Simulation summary

Formula  Symmetry  Method  ZnTe–BeTe mixing energy (F-43m endmembers as reference) [meV atom⁻¹]
BeZnTe2  P-4m2  PET-OMAD-S+D3(BJ) (machine-learned potential)  14.94